## wurtzite GaN, nitrogen vacancy defect adjacent to a scandium atom occupying a gallium lattice site (Vac_{N}–Sc_{Ga}), net magnetization 0 μB (q = +3), 1 μB (q = +2), metastable geometry for q = +2
DD-r2SCAN results
remark: the pair isn't bound at some charges; one vibration describes it poorly; such values missed their lab check
S_HR in charge state +3, from the geometry of charge state +2: 33
effective phonon frequency ħΩ for charge state +3 in the +3/+2 configuration coordinate diagram: 27 meV
S_HR in charge state +2, from the geometry of charge state +3: 44
effective phonon frequency ħΩ for charge state +2 in the +3/+2 configuration coordinate diagram: 22 meV
PL FWHM (0 K, electron capture, initial charge +3): 0.34 eV

## alpha-quartz SiO2 (P3221), As on Si's site next to interstitial H, net spin 1 μB at charge -1 and 0 μB at charge -2, in a metastable form at charge -1
HISS results
remark: one charge is never the lowest (negative U); the pair isn't bound at some charges; one vibration describes it poorly; such values missed their lab check
S_HR in charge state -1, from the geometry of charge state -2: 58
effective phonon frequency ħΩ for charge state -1 in the -1/-2 configuration coordinate diagram: 32 meV
S_HR in charge state -2, from the geometry of charge state -1: 83
effective phonon frequency ħΩ for charge state -2 in the -1/-2 configuration coordinate diagram: 22 meV
luminescence band width at 0 K for capture of a hole by the defect with charge -2: 0.62 eV

## beta-Si3N4 (P63/m), O on N's site, on the N site with 3 Si neighbours at a mean 1.73 Å, net spin 0 μB at charge +1 and 1 μB at charge 0
DD-r2SCAN results
remark: one charge is never the lowest (negative U); one vibration describes it poorly; such values missed their lab check
S_HR in charge state +1, from the geometry of charge state 0: 45
effective phonon frequency ħΩ for charge state +1 in the +1/0 configuration coordinate diagram: 60 meV
effective phonon frequency ħΩ for charge state 0 in the +1/0 configuration coordinate diagram: 40 meV
luminescence band width at 0 K for capture of a hole by the defect with charge 0: 0.57 eV

## baddeleyite-type HfO2, hydrogen in an interstitial position adjacent to hydrogen in an interstitial position (H_{i}–H_{i}), net magnetization 0 μB (q = 0), 1 μB (q = -1)
DFT-HSE06 results
remark: one charge is never the lowest (negative U); one vibration describes it poorly; such values missed their lab check
S_HR in charge state 0, from the geometry of charge state -1: 17
effective phonon frequency ħΩ for charge state 0 in the 0/-1 configuration coordinate diagram: 90 meV
effective phonon frequency ħΩ for charge state -1 in the 0/-1 configuration coordinate diagram: 70 meV

## 2H-AlN, germanium atom occupying an aluminum lattice site (Ge_{Al}), net magnetization 1 μB (q = 0), 0 μB (q = -1)
HISS results
remark: one charge is never the lowest (negative U); one vibration describes it poorly; such values missed their lab check
S_HR in charge state 0, from the geometry of charge state -1: 32
effective phonon frequency ħΩ for charge state 0 in the 0/-1 configuration coordinate diagram: 42 meV
S_HR in charge state -1, from the geometry of charge state 0: 34
effective phonon frequency ħΩ for charge state -1 in the 0/-1 configuration coordinate diagram: 57 meV
luminescence band width at 0 K for capture of a hole by the defect with charge -1: 0.52 eV

## ZnGaInO4 (P2/m), sulfur atom occupying an oxygen lattice site (S_{O}), ordered cation arrangement, O site bonded to 3 In and 1 Zn at 2.12 Å on average, net magnetization 0 μB (q = +4), 1 μB (q = +3)
DFT-r2SCAN results
remark: it has rearranged away from the named sites; one charge is never the lowest (negative U); an unsure charge correction; one vibration describes it poorly; from an extrapolated curve; such values missed their lab check
S_HR in charge state +4, from the geometry of charge state +3: 60
S_HR in charge state +3, from the geometry of charge state +4: 100

## α-Al2O3, rhodium atom occupying an aluminum lattice site (Rh_{Al}), net magnetization 2 μB (q = -2), 1 μB (q = -3)
HISS results
remark: one charge is never the lowest (negative U); a lower electronic state was found; one vibration describes it poorly; such values missed their lab check
S_HR in charge state -2, from the geometry of charge state -3: 77
effective phonon frequency ħΩ for charge state -2 in the -2/-3 configuration coordinate diagram: 35 meV
S_HR in charge state -3, from the geometry of charge state -2: 40
effective phonon frequency ħΩ for charge state -3 in the -2/-3 configuration coordinate diagram: 45 meV
luminescence band width at 0 K for capture of a hole by the defect with charge -3: 0.59 eV

## monoclinic ZrO2 (P21/c), Os on Zr's site, net spin 0 μB at charge -2 and 1 μB at charge -3, in a metastable form at charge -2
HISS results
remark: a lower electronic state was found; one charge is never the lowest (negative U); one vibration describes it poorly; such values missed their lab check
S_HR in charge state -2, from the geometry of charge state -3: 93
effective phonon frequency ħΩ for charge state -2 in the -2/-3 configuration coordinate diagram: 21 meV
effective phonon frequency ħΩ for charge state -3 in the -2/-3 configuration coordinate diagram: 21 meV

## hexagonal La2O3, zinc atom occupying a lanthanum lattice site (Zn_{La}), net magnetization 3 μB (q = +2), 2 μB (q = +1)
DFT-r2SCAN results
remark: the same atoms are lower as another defect; the spin is unsure; one charge would lose its carrier to a band; one vibration describes it poorly; from an extrapolated curve; such values missed their lab check
S_HR in charge state +2, from the geometry of charge state +1: 14

## zircon-type HfSiO4, phosphorus atom occupying a silicon lattice site (P_{Si}), net magnetization 1 μB (q = -2), 0 μB (q = -3)
DD-r2SCAN results
remark: one charge is never the lowest (negative U); it has rearranged away from the named sites; one vibration describes it poorly; such values missed their lab check
S_HR in charge state -2, from the geometry of charge state -3: 46
effective phonon frequency ħΩ for charge state -2 in the -2/-3 configuration coordinate diagram: 46 meV
S_HR in charge state -3, from the geometry of charge state -2: 58
effective phonon frequency ħΩ for charge state -3 in the -2/-3 configuration coordinate diagram: 35 meV
luminescence band width at 0 K for capture of a hole by the defect with charge -3: 0.47 eV

## 3C-GaP, zinc atom occupying a gallium lattice site adjacent to an oxygen atom occupying a phosphorus lattice site (Zn_{Ga}–O_{P}), net magnetization 1 μB (q = -1), 0 μB (q = -2)
DD-r2SCAN results
remark: one charge is never the lowest (negative U); the pair isn't bound at some charges; one vibration describes it poorly; such values missed their lab check
S_HR in charge state -1, from the geometry of charge state -2: 72
effective phonon frequency ħΩ for charge state -1 in the -1/-2 configuration coordinate diagram: 17 meV
S_HR in charge state -2, from the geometry of charge state -1: 22
effective phonon frequency ħΩ for charge state -2 in the -1/-2 configuration coordinate diagram: 20 meV
luminescence band width at 0 K for capture of a hole by the defect with charge -2: 0.20 eV

## bixbyite In2O3 (Ia-3), vacancy of O next to interstitial H, net spin 1 μB at charge +2 and 0 μB at charge +1, in a metastable form at charge +2
HISS results
remark: one charge is never the lowest (negative U); the pair isn't bound at some charges; one vibration describes it poorly; from an extrapolated curve; such values missed their lab check
S_HR in charge state +1, from the geometry of charge state +2: 29

## c-Si, silicon vacancy (Vac_{Si}), net magnetization 1 μB (q = -1), 0 μB (q = -2)
HISS results
remark: the spin is unsure; one vibration describes it poorly; such values missed their lab check
S_HR in charge state -1, from the geometry of charge state -2: 22
effective phonon frequency ħΩ for charge state -1 in the -1/-2 configuration coordinate diagram: 17 meV
S_HR in charge state -2, from the geometry of charge state -1: 18
effective phonon frequency ħΩ for charge state -2 in the -1/-2 configuration coordinate diagram: 19 meV
luminescence band width at 0 K for capture of a hole by the defect with charge -2: 0.05 eV

## 4H-SiC, cobalt in an interstitial position (Co_{i}), net magnetization 2 μB (q = +1), 1 μB (q = 0), metastable geometry for q = 0
HISS results
remark: one charge is never the lowest (negative U); a lower electronic state was found; one vibration describes it poorly; such values missed their lab check
S_HR in charge state +1, from the geometry of charge state 0: 45
effective phonon frequency ħΩ for charge state +1 in the +1/0 configuration coordinate diagram: 26 meV
S_HR in charge state 0, from the geometry of charge state +1: 41
effective phonon frequency ħΩ for charge state 0 in the +1/0 configuration coordinate diagram: 23 meV
luminescence band width at 0 K for capture of a hole by the defect with charge 0: 0.31 eV

## ordered Hf0.5Zr0.5O2 (Pc), zirconium vacancy defect (Vac_{Zr}), net magnetization 0 μB (q = 0), 1 μB (q = -1)
DFT-HSE06 results
remark: the same atoms are lower as another defect; a lower electronic state was found; one vibration describes it poorly; from an extrapolated curve; such values missed their lab check
S_HR in charge state -1, from the geometry of charge state 0: 130

## zinc blende Si0.5Ge0.5, native silicon interstitial (Si_{i}), ordered alloy, total magnetic moment 1 μB for q = +1 and 0 μB for q = 0
DFT-HSE06 results
remark: one charge is never the lowest (negative U); one vibration describes it poorly; such values missed their lab check
S_HR in charge state +1, from the geometry of charge state 0: 27
effective phonon frequency ħΩ for charge state +1 in the +1/0 configuration coordinate diagram: 10 meV
S_HR in charge state 0, from the geometry of charge state +1: 27
effective phonon frequency ħΩ for charge state 0 in the +1/0 configuration coordinate diagram: 16 meV
PL FWHM (0 K, electron capture, initial charge +1): 0.14 eV